Zr2HfPb3O9 (space group Cmmm)
functional: r²SCAN
remark: doubtful
effective mass of electrons: 0.29 m_e

PtMnLu2O6 (space group P21/c)
functional: PBE+U
largest local spin magnetic moment μ_spin: 4.520 μB

KLiNb2O6 (space group C2), +0.8% biaxial strain in the (001) plane
functional: r²SCAN
remark: doubtful
directionally averaged hole effective mass (harmonic mean): 1.888 m_e

GeSn5N8 (space group Pm)
functional: GGA-PBE
atomic volume: 16.3 Å3/atom